ωB97M-V/SMD//B3LYP-D4 predicts that the transition state in the aqueous cleavage of the Si-H bond of Si(SiH3)(SnH3)(OH)-H (a cluster model of SiGeSn) by water (3 further explicit waters, in pure water, direct path with no adduct; at this point: Si-O forms, Si-H breaks and 3 H transfers) has a Wiberg index of the scissile Si–H bond to the leaving group of 0.45, a charge of the central Si in Knizia's intrinsic atomic orbital scheme of 0.90 e, an IAO atomic charge on the departing H atom of -0.29 e and a Wiberg bond index of the forming Si–O bond of 0.68.